crystal; symmetry; functional; remark; formation energy [eV per atom]; experiment
Ta₂Sc; Fd3̄m; rMS-RPBEl; -; 0.21; -
strontium zirconium trioxide; R3̄c; r²SCAN; -; -3.59; SrZrO3 (Pnma): formation enthalpy -1767.3 kJ/mol (298 K)
AlRbSi; P6̄m2; HSE06; doubtful: it includes the strain energy of another functional's geometry; -0.02; -
Tl₂Li₂STe₃; C2; optB88-vdW; -; -0.58; -
Heusler MnRh2Sn; Fm-3m; optPBE-vdW; -; -0.38; -
AgSbSn; Amm2; optB86b-vdW; doubtful: it includes the strain energy of another functional's geometry; 0.08; -
In₄ZnP₄S; R3m; optB86b-vdW; doubtful: it includes the strain energy of another functional's geometry; -0.30; -
CuPtMg₄Ge₂; P6̄m2; r²SCAN; -; -0.31; -
Al₂Pt₂LuMg; P3̄m1; rev-vdW-DF2; doubtful: it includes the strain energy of another functional's geometry; -0.93; -
Al₄BN₅; R3m; HSE06; -; -1.23; -
Cd2GeSiSb4; I-4; r²SCAN; -; 0.00; -
MgHgCd₂S₄; R3m; TM; doubtful: it includes the strain energy of another functional's geometry; -0.69; -
Mg4Pt3AuGa2; C2; optB88-vdW; doubtful: it includes the strain energy of another functional's geometry; -0.72; -
BeLiSb; P6₃mc; r²SCAN; -; -0.34; -
Al₂Pd₄TiHf; P6̄m2; HSE06; doubtful: it includes the strain energy of another functional's geometry; -0.89; -
HfRb₂Cl₄Br₂; I4/m; PET-OMAD-S (machine-learned potential); -; -1.94; -